With DFT (r2SCAN), we obtain for cubic lithium fluoride in Fm-3m, cubic (fully relaxed (001)[110] shear deformation) a relative change in shear-plane spacing at 1.4% shear strain of 0.0 %, a relative change in shear-plane spacing at 3.5% shear strain of 0.1 %, a relative change in shear-plane spacing at 7% shear strain of 0.4 %, a relative change in shear-plane spacing at 10.5% shear strain of 1.0 %, a relative change in shear-plane spacing at 14% shear strain of 1.8 % and a relative change in shear-plane spacing at 17.5% shear strain of 3.0 %.
With DFT (r2SCAN), we obtain for MoP in P-6m2 (WC-type structure, in shear on (10-10) along [-12-10], other stresses relaxed) a relative change in shear-plane spacing at 1.4% shear strain of 0.0 %, a relative change in shear-plane spacing at 3.5% shear strain of 0.1 %, a relative change in shear-plane spacing at 7% shear strain of 0.4 %, a relative change in shear-plane spacing at 10.5% shear strain of 0.9 %, a relative change in shear-plane spacing at 14% shear strain of 1.6 % and a relative change in shear-plane spacing at 17.5% shear strain of 2.3 %.